First-principles data

[r²SCAN-D4//ωB97X-D3(BJ)] exchange reaction SiHCl₃(g) + Zn(C₂H₅)₂(g) → SiHCl₂CH₂CH₃(g) + Zn(C₂H₅)Cl(g) (remark: not checked against measurements): activation enthalpy at 298 K (from separated reactants, singlet path) = 61.4 kJ/mol
[PW6B95-D3(BJ)//ωB97X-D3(BJ)] abstraction RuCl₂(CO)₃(g) + H(g) → RuCl(CO)₃(g) + HCl(g) (remark: the same calculation in ωB97M-V missed its lab check on activation energies): activation enthalpy at 298 K (from separated reactants, doublet path) = -94.8 kJ/mol
[ωB97M(2)//PBE0-D3(BJ)] gas-phase reaction Ta(NEtMe)5 + H2S → Ta(NEtMe)4(SH) + HNEtMe (remark: not checked against measurements; the barrier from the reactants' complex may be much higher): activation enthalpy at 298 K (one step, from separated reactants) = 21.6 kJ/mol
[PW6B95-D3(BJ)//ωB97X-D3(BJ)] gas-phase oxidative addition RhCp + NH3 → RhH(NH2)Cp (remark: the same calculation in ωB97M-V missed its lab check on activation energies): activation enthalpy at 298 K (from separated reactants, triplet path) = 19.0 kJ/mol
[r²SCAN-D4//ωB97M-V] the gas-phase reaction SiH2Br2 → SiHBr + HBr (remark: not checked against measurements; the saddle lies below the separated products): activation enthalpy at 298 K (one step) = 249.5 kJ/mol
[PBE0-D3(BJ)//ωB97X-D3(BJ)] gas-phase reaction Al(CH3)3 + HOSiH2OSiH2OH → Al(OSiH2OSiH2OH)(CH3)2 + CH4, second reactant: a molecular model of a pair of neighbouring silanols; surface modeled: silica (remark: not checked against measurements; a proton relay through the neighboring OH wasn't searched, and can be far lower): activation enthalpy at 298 K (from separated reactants, singlet path) = -35.3 kJ/mol
[r²SCAN-D4//ωB97X-D3(BJ)] the gas-phase abstraction RhCl3 + SiCl3 → RhCl2 + SiCl4 (remark: the same calculation in ωB97M-V missed its lab check on activation energies; a ground state's spin is unsure): activation enthalpy at 298 K (from separated reactants, doublet path) = -38.4 kJ/mol
[ωB97M-V//PBE0-D3(BJ)] gas-phase reaction SeH2 + NH3 → SeH(NH2) + H2 (remark: not checked against measurements; the barrier from the reactants' complex may be much higher): activation enthalpy at 298 K (one step, from separated reactants) = 304.5 kJ/mol, Gibbs energy of activation at 298 K and 1 bar (one step, from separated reactants) = 347 kJ/mol, Gibbs energy of activation at 500 K and 1 bar (one step, from separated reactants) = 376 kJ/mol, Gibbs energy of activation at 700 K and 1 bar (one step, from separated reactants) = 405 kJ/mol